1. orthorhombic WTi₂ (Cmcm, no. 63): DFT (r2SCAN) electronic DOS in a window of about ±0.2 eV centered on the Fermi energy 1.170 states/eV per atom
2. tetragonal CuTi₂Ge (P4/mmm, no. 123): r2SCAN+SOC electronic DOS in a window of about ±0.2 eV centered on the Fermi energy 0.915 states/eV per atom
3. cubic AgPd₇ (Fm3̄m, no. 225): hybrid DFT (HSE06) (remark: doubtful) electronic DOS in a window of about ±0.2 eV centered on the Fermi energy 1.335 states/eV per atom
4. MnAgGa (P63/mmc), on the lattice of MnCuGa: DFT (PBEsol) electronic DOS in a window of about ±0.2 eV centered on the Fermi energy 0.555 states/eV per atom, spin polarisation near the Fermi level -29.95 %, max. atomic spin moment ms 2.775 Bohr magnetons
5. D022 Al₃V (I4/mmm, no. 139), +0.8% [100] uniaxial strain: DFT-LDA electronic DOS in a window of about ±0.2 eV centered on the Fermi energy 0.250 states/eV per atom, average electron speed at the Fermi level 2.000 10⁵ m/s, strain-induced change in total energy 0.554 meV/atom, tension-positive uniaxial stress 1.583 GPa
6. alpha-Ti (P6₃/mmc, no. 194): hybrid DFT (HSE06) electronic DOS in a window of about ±0.2 eV centered on the Fermi energy 0.513 states/eV per atom, average electron speed at the Fermi level 4.829 10⁵ m/s
7. La2AuZnSi2 (P-6m2): hybrid DFT (HSE06) electronic DOS in a window of about ±0.2 eV centered on the Fermi energy 0.661 states/eV per atom
8. In3AlN3As (Pm): DFT-LDA electronic DOS in a window of about ±0.2 eV centered on the Fermi energy 0.172 states/eV per atom
9. A15 GaNb₃ (Pm3̄n, no. 223): hybrid DFT (HSE06) electronic DOS in a window of about ±0.2 eV centered on the Fermi energy 1.215 states/eV per atom
10. orthorhombic AgPdSrLa (Amm2, no. 38): DFT (r2SCAN) electronic DOS in a window of about ±0.2 eV centered on the Fermi energy 0.776 states/eV per atom, average electron speed at the Fermi level 4.291 10⁵ m/s, intraband plasma frequency ωp (isotropic average) 3.866 eV, ⟨ρλ⟩ (orientational average) 15.49 10⁻¹⁶ Ω m²
11. Hf2NiAu (P4mm): hybrid DFT (HSE06) electronic DOS in a window of about ±0.2 eV centered on the Fermi energy 0.466 states/eV per atom, average electron speed at the Fermi level 5.003 10⁵ m/s
12. HfPt2Cu (I4/mmm): DFT (r2SCAN) electronic DOS in a window of about ±0.2 eV centered on the Fermi energy 0.345 states/eV per atom, average electron speed at the Fermi level 6.146 10⁵ m/s
13. ZrInAl2 (P4/mmm): DFT (r2SCAN) electronic DOS in a window of about ±0.2 eV centered on the Fermi energy 0.486 states/eV per atom, intraband plasma frequency ωp (isotropic average) 6.492 eV, Drude ħω_p (ab-plane component) 6.404 eV, Drude plasma energy ħω_p along the c axis 6.666 eV, ⟨ρλ⟩ (orientational average) 9.981 10⁻¹⁶ Ω m², basal-plane ρλ 9.993 10⁻¹⁶ Ω m²
14. trigonal Hf₂YN₃ (P3̄m1, no. 164): HISS electronic DOS in a window of about ±0.2 eV centered on the Fermi energy 0.193 states/eV per atom
15. tetragonal Ca₂SrSi (P4/mmm, no. 123): DFT-LDA (remark: doubtful) electronic DOS in a window of about ±0.2 eV centered on the Fermi energy 0.813 states/eV per atom
16. hexagonal InRe (P6/mmm, no. 191): hybrid DFT (HSE06) electronic DOS in a window of about ±0.2 eV centered on the Fermi energy 0.293 states/eV per atom, arithmetic mean of the Voigt and Reuss shear moduli 81.07 GPa, Hill Young's modulus EH 210.1 GPa, C11 355.1 GPa, C12 160.8 GPa, C13 61.43 GPa